Within r2SCAN, a P–O defect pair (P(Si)–O(i)) in 4H-SiC (4H polytype, charge +1, on the Si site with 4 C at 1.88 to 1.89 Å and the C site with 4 Si at 1.88 to 1.90 Å, atom: P with 4 C at 1.78 to 1.82 Å, part of the defect) is found to have a net Bader charge on P in the ground state of 2.42 e.